First-principles data

According to r²SCAN+rVV10, Sr2ZnSbP [P21/m] has a C46 of -0.8 GPa. At the r²SCAN level, orthorhombic La3Ag2Au [Cmmm, No. 65] shows a C11 of 82.4 GPa, a C12 of 45.7 GPa, a C13 of 51.9 GPa, a C22 of 83.2 GPa, a C23 of 51.2 GPa and a C33 of 81.6 GPa. According to r²SCAN+rVV10, C34H44 [P-1] has a C11 of 20.6 GPa, a C12 of 12.9 GPa, a C13 of 3.0 GPa, a C22 of 16.6 GPa, a C23 of 4.1 GPa and a C33 of 32.9 GPa. At the r²SCAN+rVV10 level, monoclinic Rb2TlInCl6 [P21/c, No. 14] shows a C44 of 7.0 GPa, a C55 of 5.1 GPa, a C66 of 10.4 GPa, a C15 of -0.1 GPa, a C25 of 0.7 GPa and a C35 of -5.5 GPa. At the r²SCAN level, orthorhombic Ta3FeN [Cmcm, No. 63] shows a C11 of 384 GPa, a C12 of 206 GPa, a C13 of 158 GPa, a C22 of 349 GPa, a C23 of 174 GPa and a C33 of 479 GPa. According to r²SCAN, cubic TiRuPtZn [F-43m, No. 216] has a C11 of 329 GPa, a C12 of 168 GPa and a C44 of 119 GPa. At the r²SCAN+U level, CoRh2TeO8 [Cmmm] shows a C44 of 83.7 GPa, a C55 of 110 GPa and a C66 of 23.3 GPa. According to r²SCAN, monoclinic BaSr2RhO6 [P21/c, No. 14] has a C46 of -6.3 GPa.